Crystal & Case & Theory & Remark & E$_{TS}$ − E$_{gas}$ for permeation (TS: highest point of the easiest path through the glass, gas: free-gas reference state) [eV] & Diffusion barrier (highest point on the lowest-barrier path through the glass, relative to the lowest-energy site) [eV] \\
\hline
a-SiO$_{2}$ with a low mass density & one triplet O2 molecule, in the ring of 8 Si and 8 O atoms forming one cell's bottleneck, centred 2.37 Å from the nearest atom of the undisturbed network, closest approach 2.59 Å (O to O) & PBE0-D3(BJ) on r2SCAN+rVV10 geometries & not checked against measurements; the glass is a bond-switching model; the search can miss sites where the gas takes an electron or reacts & 0.43 & 0.63 \\